Simulation summary

1. orthorhombic ordered Cs0.5Rb0.5Hg2As (No. 25): MACE-MPA-0 (machine-learned potential) formation energy per atom -0.14 eV atom⁻¹
2. rhombohedral Sc3WHf3N8 (No. 166): HSE06 (remark: doubtful: it includes the strain energy of another functional's geometry) formation energy per atom -1.69 eV atom⁻¹